Simulation summary

Within DFT-LDA, tetragonal Y3ScAg2 (space group P4/mmm) (remark: doubtful: it includes the strain energy of another functional's geometry) is found to have a formation energy of -0.21 eV/atom. tetragonal ZrTi3N4H4 (space group I4mm) was studied in PET-MAD-S 1.6 (machine-learned potential), where its formation energy equals -0.88 eV/atom.